clean (110) facet of W, reaction [C2H6N]* + Hf(OtBu)4 → OtBu* + [C2H6N]Hf(OtBu)3 (Hf(OtBu)4 = tetrakis(tert-butoxo)hafnium) at a full inhibitor layer of bis(dimethylamino)dimethylsilane (bound by SiMe2(NMe2)2 → SiC4H12N* + C2H6N*; 1.3 per nm²), 1.48 nm² surface unit cell
functional: optB88-vdW//r²SCAN+rVV10
remark: not checked against measurements; from a constrained structure, not a true saddle
transition-state energy (relative to the separated reactants): 3.19 eV
activation barrier (from the adsorbed state): 4.36 eV

clean (0001) facet of Ru, reaction [C5H6O2]H* + HfCp(NMe2)3 → [C5H6O2]Hf(C5H5)(NMe2)2* + HNMe2 (HfCp(NMe2)3 = (cyclopentadienyl)tris(dimethylamido)hafnium) at a full inhibitor layer of acetylacetone (enol) (bound by Hacac → C5H7O2* + ½ H2; 2.5 per nm²), 1.57 nm² surface unit cell
functional: r²SCAN+rVV10
remark: not checked against measurements
transition-state energy (relative to the separated reactants): -0.27 eV
activation barrier (from the adsorbed state): 0.76 eV
reaction energy (from the separated reactants to the adsorbed products): -0.82 eV
reaction energy (from the separated reactants to the separated products): -0.48 eV

Si(100)-(2×1):Cl with one Cl on each dimer atom, etch step (*Ge)2(*GeCl)SiCl + Cl(g) → (*Ge)2SiCl2 + *GeCl• (Cl• breaking the Si-Ge dimer bond, from the Si side; Ge in place of three of the site's Si neighbours), surface unit cell of 1.18 nm²
functional: r²SCAN+rVV10
remark: this method missed its lab check on barriers; its electronic state is in doubt; other bonds change too; semilocal DFT tends to lower or remove radicals' barriers; the etchant has already bound at the start; the saddle may be that of another motion; without the halogen atom's spin-orbit coupling
transition-state energy (relative to the separated reactants): -1.06 eV

amorphous Al<sub>2</sub>O<sub>3</sub> with 7.2 OH/nm², reaction [C4H10O3Si]H* + MoO2Cl2 → [C4H10O3Si]MoO2Cl* + HCl at a full inhibitor layer of butyltrihydroxysilane (bound by Si(nBu)(OH)3 + OH* → SiC4H11O3* + H2O; 3.6 per nm²), less one molecule per cell,, 1.11 nm² surface unit cell
functional: HSE06-D3(BJ)//r²SCAN+rVV10
remark: not checked against measurements; an unconfirmed saddle; one patch of a glass that a learned potential made; the reference layer relaxed to a lower form; the slab has a lower form
transition-state energy (relative to the separated reactants): -0.02 eV
activation barrier (from the adsorbed state): 1.05 eV